{"compound": "bare Co(0001)", "system": "ordered monolayer of the phosphonic acid C8H19O3P (R-PO(OH)2 → RPO3H* + ½ H2, R = octyl), 3.81 molecules per nm², 1 per cell", "method": "optB88-vdW on rev-vdW-DF2 geometries", "remark": "not checked against measurements; uncertain by about 0.2 μB", "change in the ferromagnetic slab's spin magnetic moment on monolayer formation [μB per molecule]": 0.1}